Simulation summary

[HSE06 ΔSCF] monoclinic HfO2(001) on amorphous SiO2, O atom (bonded to 1 Si at 1.61 Å and 2 Hf at 2.25 to 2.31 Å; 4.6 Å from the defect's centre; 0.2 Å into the monoclinic HfO2 from the interface) at an O vacancy with 2 La in place of 2 Hf beside it (charge -1; spin moment 1 μB; 0.9 Å into the monoclinic HfO2 from the interface) in a stack (remark: atoms' shifts narrowly missed their lab check; one small model of the interface; the mean of any spin-split line; includes a wider rearrangement of the stack): ΔEB(O 1s) relative to the same atom in the defect-free system = -0.18 eV
[r2SCAN ΔSCF on HSE06 geometries] Al0.25Ga0.75N(0001) with an overlayer of Al2O3, O atom (bonded to 3 Al at 1.78 to 1.93 Å; 3.0 Å from the defect's centre; 5.3 Å into the amorphous Al2O3 from the interface at the Ga face (0001) of Al0.25Ga0.75N) at an O vacancy (charge +1; spin moment 1 μB; 4.8 Å into the amorphous Al2O3 from the interface at the Ga face (0001) of Al0.25Ga0.75N) in a stack (remark: atoms' shifts narrowly missed their lab check; one small model of the interface; the glass has partly ordered; the mean of any spin-split line; atoms move off their sites): O 1s chemical shift from the average binding energy in the bulk-like region of the amorphous Al2O3 in the absence of the defect = 0.60 eV
[r2SCAN ΔSCF on HSE06 geometries] Si(001)/SiO2/Hf0.5Zr0.5O2 stack, O atom (bonded to 2 Si at 1.65 to 1.66 Å with an angle of 145°; 1.7 Å from the defect's centre; 0.1 Å into the Si from the Si/SiO2 interface at the channel's upper face) at a Si dangling bond (backed by two Si and one O) (charge 0; spin moment 1 μB; 0.6 Å into the Si from the Si/SiO2 interface at the channel's upper face) in a stack (remark: atoms' shifts narrowly missed their lab check; one small model of the interface; the mean of any spin-split line; includes this model's interface dipole): O 1s core-electron binding energy (CEBE) minus its mean inside the amorphous SiO2 on the channel's top face without the defect = -1.13 eV
[r2SCAN ΔSCF] non-crystalline InGaZnO4 formed by cooling at 3 kelvin per picosecond, O atom (neighbours Ga at 1.89 Å (which has 4 O), In at 2.09 Å (6 O), Zn at 2.18 Å (3 O), In at 2.18 Å (6 O); 2.99 Å from the defect) at interstitial H (charge -1; as H on metal; nearest metals Zn at 1.5 Å, Ga at 2.5 Å, Ga at 2.7 Å, In at 2.9 Å and Ga at 3.0 Å) (remark: not checked against measurements; a learned potential made the glass; usually not the lowest form at this charge; includes a lasting rearrangement of the glass; without the cell's charged background, about 0.2 eV higher per unit of positive charge): oxygen 1s core-level binding energy minus its mean value in the film without defects = 0.44 eV
[HSE06 ΔSCF on r2SCAN geometries] α-Al2O3 (space group R-3c), Mg on Al's site next to a vacancy of O, charge -1, atom: O with 3 Al at 1.81 to 1.92 Å and 1 Mg at 1.96 Å, 2.0 Å from the defect (remark: such values missed their lab check): ΔEB(O 1s) relative to the perfect crystal = -0.94 eV
[HSE06 ΔSCF on r2SCAN geometries] wurtzite ZnO (space group P63mc), H–Ag defect pair (H_i–Ag_Zn), charge 0, atom: O with 1 H at 0.98 Å and 3 Zn at 2.03 to 2.05 Å, 1.0 Å from the defect (remark: such values missed their lab check): ΔEB(O 1s) relative to the perfect crystal = 1.85 eV
[r2SCAN ΔSCF] a-GaZnO (Ga:Zn = 2:1), O atom (of a hydroxyl; neighbours Ga at 1.94 Å (which has 5 O), Ga at 2.01 Å (5 O); H at 0.983 Å; 0.98 Å from the defect) at interstitial H (charge +1; as a hydroxyl; nearest metals Ga at 2.4 Å, Ga at 2.5 Å, Zn at 2.8 Å, Zn at 2.9 Å and Zn at 3.3 Å) (remark: a learned potential made the glass; includes a lasting rearrangement of the glass; without the cell's charged background, about 0.2 eV higher per unit of positive charge): oxygen 1s core-level binding energy minus its mean value in the film without defects = 1.14 eV
[r2SCAN ΔSCF] a-InGaO (In:Ga = 3:1), O atom (neighbours Ga at 1.90 Å (which has 3 O), Ga at 2.14 Å (4 O), In at 2.19 Å (6 O), In at 2.37 Å (6 O); 2.61 Å from the defect) at an O vacancy (charge 0; the missing O was bonded to 1 In and 2 Ga; nearest metals Ga at 1.6 Å, Ga at 1.9 Å, In at 2.0 Å, Ga at 3.2 Å and In at 3.2 Å) (remark: not checked against measurements; a learned potential made the glass): oxygen 1s core-level binding energy minus its mean value in the film without defects = -0.03 eV
[RPBE ΔSCF on r2SCAN+rVV10 geometries] pristine TiN (100) facet, O atom (bonded to H and C, and to Ti of the surface) of intact adsorbed CF3COOH, coverage 0.86 per nm² (remark: not checked against measurements; at best metastable, as a reacted form is lower): oxygen 1s binding energy plus the work function of the adsorbate-free surface, relative to the 1s binding energy of oxygen bonded to hydrogen and carbon in CF3COOH vapor = -4.99 eV
[r2SCAN ΔSCF on HSE06 geometries] SiO2 on the polar faces of 4H-SiC, O atom (bonded to 1 H at 0.98 Å and 2 Si at 1.76 Å; 4.2 Å from the defect's centre; 4.3 Å into the amorphous SiO2 from the interface at the Si face (0001) of 4H-SiC) at an O vacancy (charge +2; 3.8 Å into the amorphous SiO2 from the interface at the C face (000-1) of 4H-SiC) in a stack (remark: atoms' shifts narrowly missed their lab check; one small model of the interface; atoms move off their sites; not converged with the cell's size): ΔEB(O 1s) relative to the same atom in the defect-free system = 4.31 eV
[HSE06 ΔSCF on r2SCAN geometries] amorphous 3:1:2 indium-gallium-zinc oxide, O atom (neighbours Ga at 1.85 Å (which has 4 O), In at 2.11 Å (5 O), In at 2.13 Å (6 O)), defect-free, quenched sample 4 (remark: not checked against measurements; a learned potential made the glass): oxygen 1s core-level binding energy minus its mean value in the film without defects = -0.18 eV
[HSE06 ΔSCF on r2SCAN geometries] amorphous In-Ga oxide (In:Ga = 2:1), O atom (neighbours Ga at 1.92 Å (which has 4 O), Ga at 2.02 Å (4 O), In at 2.32 Å (6 O), In at 2.41 Å (7 O); 2.63 Å from the defect) at an O vacancy holding one H (charge +1; as H on metal; the missing O was bonded to 1 In and 2 Ga; nearest metals Ga at 2.1 Å, Ga at 2.5 Å, In at 3.1 Å, Ga at 3.2 Å and Ga at 3.6 Å) (remark: not checked against measurements; a learned potential made the glass; without the cell's charged background, about 0.2 eV higher per unit of positive charge): oxygen 1s core-level binding energy minus its mean value in the film without defects = 0.14 eV
[LAK ΔSCF on r2SCAN geometries] amorphous 1:3:2 indium-gallium-zinc oxide, O atom (of a hydroxyl; neighbours Ga at 1.92 Å (which has 5 O), In at 2.18 Å (5 O); H at 0.980 Å; 0.98 Å from the defect) at interstitial H (charge +1; as a hydroxyl; nearest metals Ga at 2.5 Å, In at 2.6 Å, Zn at 2.7 Å, Ga at 2.9 Å and Ga at 3.3 Å) (remark: a learned potential made the glass; without the cell's charged background, about 0.2 eV higher per unit of positive charge): oxygen 1s core-level binding energy minus its mean value in the film without defects = 1.38 eV
[PBEsol ΔSCF on r2SCAN+rVV10 geometries] clean Rh(111), O atom (in MoO2; bonded to Mo) of the adsorbed product of the step MoO2Cl* → MoO2* + Cl* (earlier: MoO2Cl2 dissociates at its bond to Cl), coverage 1.01 per nm² (remark: not checked against measurements; the product may have lower forms): chemical shift of the oxygen 1s binding energy relative to oxygen bonded to molybdenum in MoO2Cl2 vapour, corrected by adding the work function of the adsorbate-free surface = -4.01 eV
[r2SCAN ΔSCF] amorphous 10:1:1 indium-gallium-zinc oxide, O atom (neighbours In at 2.10 Å (which has 5 O), In at 2.10 Å (5 O), In at 2.19 Å (6 O)), defect-free, quenched sample 2 (remark: not checked against measurements; a learned potential made the glass): oxygen 1s core-level binding energy minus its mean value in the film without defects = -0.26 eV
[r2SCAN ΔSCF] amorphous 5:1:6 indium-gallium-zinc oxide, hydroxyl's O at interstitial H (charge -1; with two electrons trapped on metals) (remark: a learned potential made the glass; without the cell's charged background, about 0.2 eV higher per unit of positive charge; most sites may ionize in a larger cell; some sites aren't minima in HSE06; most sites include a lasting rearrangement of the glass; most sites are probably less stable than at charge +1): mean O 1s core-level binding-energy shift over 16 sites (relative to the O mean in the defect-free film) = 1.11 eV, ΔBE(O 1s) relative to the O mean in the defect-free film (min of 16 sites) = 0.31 eV, highest of 16 site-resolved oxygen 1s binding-energy shifts, with the oxygen mean in the defect-free film taken as zero = 2.41 eV, O 1s XPS binding energy shift from the oxygen average of the defect-free film, mean of the 4 sites coordinated to 2 In and 1 Zn = 1.28 eV, O 1s XPS binding energy shift from the oxygen average of the defect-free film, mean of the 5 sites coordinated to 1 In and 1 Zn = 0.55 eV, O 1s XPS binding energy shift from the oxygen average of the defect-free film, mean of the 4 sites coordinated to 1 In and 2 Zn = 1.71 eV